DFT results

compound; case; method; remark; energy of zero-point vibrations [eV]
gaseous ScCp2(SiH3)⁻; doublet, anion of: bis(cyclopentadienyl)(silyl)scandium; ωB97X-D3(BJ); -; 5.172
gaseous PtMe3(NH2)⁺; doublet, cation of: amidotrimethylplatinum; ωB97X-D3(BJ); -; 3.676
gaseous Zr(OMe)3(OSiMe3); name: trimethoxo(trimethylsiloxo)zirconium; ωB97X-D3(BJ); -; 6.535
gaseous Cr(C6H6)⁺; sextet, cation of: (benzene)chromium; ωB97X-D3(BJ); -; 2.799
gaseous SeMePh⁻; doublet, in loosely held pieces, anion of: methyl(phenyl)selenium; ωB97X-D3(BJ); the ion is at best metastable; 3.312
gaseous TiCl3(hmds); name: (bis(trimethylsilyl)amido)trichlorotitanium; ωB97X-D3(BJ); -; 6.434
gaseous LaCl2(OtBu)⁺; doublet, cation of: (tert-butoxo)dichlorolanthanum; ωB97X-D3(BJ); -; 3.424
gaseous Ir(iPr-amd)(C2H4)⁺; doublet, cation of: (N,N'-diisopropylacetamidinato)(ethylene)iridium; ωB97X-D3(BJ); -; 8.203
gaseous AsCl2(OiPr)⁻; doublet, anion of: dichloro(isopropoxy)arsine; ωB97X-D3(BJ); -; 2.724
gaseous TiCl3(dmp)⁻; doublet, anion of: trichloro(3-dimethylaminopropyl)titanium; ωB97X-D3(BJ); -; 4.688
gaseous LaH(NEtMe)2; name: bis(ethylmethylamido)hydridolanthanum; ωB97X-D3(BJ); -; 6.089
gaseous LaCl3(thf); name: trichloro(tetrahydrofuran)lanthanum; ωB97X-D3(BJ); -; 3.328